When a neutral Ge interstitial in Ge3Si3N8 [P31c] (28-atom cell) is calculated with r²SCAN, the largest atomic shift in the host crystal is 0.306 Å.

We ran vdW-DF2 on Mn2SSe(11-20) [P3m1] (6.0 Å film) (remark: not the ground state) and found that its work function φ is 5.2 eV.

We ran GGA-PBE on a Cl substitutional on S (ClS) (site 2 of 3) in Li2CdSnS4 [Pmn2_1] (1 in 16) and found that its M_tot per cell is 1 μB and its maximum site-projected spin moment is 0.189 μB.

When a sheet of As2Se3 [P21/c] (2 layers) is calculated with HSEsol, the electron affinity (EA) is 3.9 eV.